{"formula": "isolated Zr adatom at a close-packed step edge of Pt(100)", "xc": "transition-state theory on r²SCAN+rVV10", "remark": "this method missed its lab check on barriers; the adatom is metastable, as it's lower once it enters or rearranges the surface; the program warned about an electronic state; the prefactor is assumed, and may be tenfold off", "rate per path of descending the step by exchange (25 °C) [s⁻¹]": 36000, "rate per path of descending the step by exchange (100 °C) [s⁻¹]": 1.4e+06, "rate per path of descending the step by exchange (250 °C) [s⁻¹]": 9.2e+07, "rate per path of descending the step by exchange (400 °C) [s⁻¹]": 9.3e+08}
{"formula": "single Hf adatom at an A step (with a square microfacet) of Ni(111)", "xc": "transition-state theory on r²SCAN+rVV10 with RPBE's prefactor", "remark": "this method missed its lab check on barriers; the prefactor is assumed, and may be tenfold off", "rate per path of descending the step by exchange (25 °C) [s⁻¹]": 6.4e+08, "rate per path of descending the step by exchange (100 °C) [s⁻¹]": 3.1e+09, "rate per path of descending the step by exchange (250 °C) [s⁻¹]": 1.9e+10, "rate per path of descending the step by exchange (400 °C) [s⁻¹]": 5.1e+10}
{"formula": "single Ti adatom at an A step (with a square microfacet) of Ag(111)", "xc": "transition-state theory on RPBE with r²SCAN+rVV10's prefactor", "remark": "the same calculation in r2SCAN+rVV10 missed its lab check on barriers; the adatom is metastable, as it's lower once it enters or rearranges the surface; the prefactor is assumed, and may be tenfold off; only a scale, as the barrier is under 3 kT", "rate per path of descending the step by exchange (25 °C) [s⁻¹]": 4.4e+11, "rate per path of descending the step by exchange (100 °C) [s⁻¹]": 5.8e+11, "rate per path of descending the step by exchange (250 °C) [s⁻¹]": 8e+11, "rate per path of descending the step by exchange (400 °C) [s⁻¹]": 9.5e+11}
{"formula": "isolated Zr adatom at a close-packed step edge of Ir(100)", "xc": "transition-state theory on RPBE with r²SCAN+rVV10's prefactor", "remark": "the same calculation in r2SCAN+rVV10 missed its lab check on barriers; the prefactor is assumed, and may be tenfold off", "rate per path of descending the step by exchange (25 °C) [s⁻¹]": 1.2e-11, "rate per path of descending the step by exchange (100 °C) [s⁻¹]": 5.9e-07, "rate per path of descending the step by exchange (250 °C) [s⁻¹]": 0.13, "rate per path of descending the step by exchange (400 °C) [s⁻¹]": 120}
{"formula": "single Hf adatom at an A step (with a square microfacet) of Re(0001)", "xc": "transition-state theory on PBEsol with r²SCAN+rVV10's prefactor", "remark": "the same calculation in r2SCAN+rVV10 missed its lab check on barriers; the prefactor is assumed, and may be tenfold off", "rate per path of descending the step by exchange (25 °C) [s⁻¹]": 0.0042, "rate per path of descending the step by exchange (100 °C) [s⁻¹]": 3.5, "rate per path of descending the step by exchange (250 °C) [s⁻¹]": 7500, "rate per path of descending the step by exchange (400 °C) [s⁻¹]": 530000}
{"formula": "a single Rh adatom at a close-packed step of V(110)", "xc": "transition-state theory on RPBE with PBEsol's prefactor", "remark": "the same calculation in r2SCAN+rVV10 missed its lab check on barriers; the adatom is metastable, as it's lower once it enters or rearranges the surface; the prefactor is assumed, and may be tenfold off", "rate per path of descending the step by exchange (25 °C) [s⁻¹]": 38000, "rate per path of descending the step by exchange (100 °C) [s⁻¹]": 1.3e+06, "rate per path of descending the step by exchange (250 °C) [s⁻¹]": 7.4e+07, "rate per path of descending the step by exchange (400 °C) [s⁻¹]": 7e+08}
{"formula": "a single Hf adatom at an A step (with a square microfacet) of Ti(0001)", "xc": "transition-state theory on r²SCAN+rVV10 with PBEsol's prefactor", "remark": "this method missed its lab check on barriers; the prefactor is assumed, and may be tenfold off", "rate per path of descending the step by exchange (25 °C) [s⁻¹]": 18000, "rate per path of descending the step by exchange (100 °C) [s⁻¹]": 720000, "rate per path of descending the step by exchange (250 °C) [s⁻¹]": 5e+07, "rate per path of descending the step by exchange (400 °C) [s⁻¹]": 5.2e+08}
{"formula": "a single Ta adatom at a close-packed step of Cu(100)", "xc": "transition-state theory on RPBE with r²SCAN+rVV10's prefactor", "remark": "the same calculation in r2SCAN+rVV10 missed its lab check on barriers; the adatom is metastable, as it's lower once it enters or rearranges the surface; functionals disagree on its spin; the prefactor is assumed, and may be tenfold off", "rate per path of descending the step by exchange (25 °C) [s⁻¹]": 7.7e+08, "rate per path of descending the step by exchange (100 °C) [s⁻¹]": 3.8e+09, "rate per path of descending the step by exchange (250 °C) [s⁻¹]": 2.3e+10, "rate per path of descending the step by exchange (400 °C) [s⁻¹]": 6.4e+10}
{"formula": "single Cr adatom at an A step (with a square microfacet) of Al(111)", "xc": "transition-state theory on PBEsol with r²SCAN+rVV10's prefactor", "remark": "the same calculation in r2SCAN+rVV10 missed its lab check on barriers; the prefactor is assumed, and may be tenfold off; only a scale, as the barrier is under 3 kT", "rate per path of descending the step by exchange (25 °C) [s⁻¹]": 2.9e+11, "rate per path of descending the step by exchange (100 °C) [s⁻¹]": 4.3e+11, "rate per path of descending the step by exchange (250 °C) [s⁻¹]": 6.8e+11, "rate per path of descending the step by exchange (400 °C) [s⁻¹]": 8.7e+11}
{"formula": "single niobium adatom at the B-type step edge, with its triangular microfacet, on palladium (111)", "xc": "transition-state theory on RPBE with PBEsol's prefactor", "remark": "the same calculation in r2SCAN+rVV10 missed its lab check on barriers; the adatom is metastable, as it's lower once it enters or rearranges the surface; the slab's magnetism may be an artefact; the prefactor is assumed, and may be tenfold off; only a scale, as the barrier is under 3 kT", "rate per path of descending the step by exchange (25 °C) [s⁻¹]": 2.3e+11, "rate per path of descending the step by exchange (100 °C) [s⁻¹]": 4e+11, "rate per path of descending the step by exchange (250 °C) [s⁻¹]": 7.8e+11, "rate per path of descending the step by exchange (400 °C) [s⁻¹]": 1.1e+12}
{"formula": "single zirconium adatom at the B-type step edge, with its triangular microfacet, on hafnium (0001)", "xc": "transition-state theory on RPBE with PBEsol's prefactor", "remark": "the same calculation in r2SCAN+rVV10 missed its lab check on barriers; the program warned about an electronic state; the prefactor is assumed, and may be tenfold off", "rate per path of descending the step by exchange (25 °C) [s⁻¹]": 2.6e+10, "rate per path of descending the step by exchange (100 °C) [s⁻¹]": 5.8e+10}
{"formula": "single hafnium adatom at the B-type step edge, with its triangular microfacet, on rhodium (111)", "xc": "transition-state theory on PBEsol", "remark": "the same calculation in r2SCAN+rVV10 missed its lab check on barriers; the prefactor is assumed, and may be tenfold off", "rate per path of descending the step by exchange (25 °C) [s⁻¹]": 4.9e+06, "rate per path of descending the step by exchange (100 °C) [s⁻¹]": 6.4e+07, "rate per path of descending the step by exchange (250 °C) [s⁻¹]": 1.2e+09, "rate per path of descending the step by exchange (400 °C) [s⁻¹]": 6.1e+09}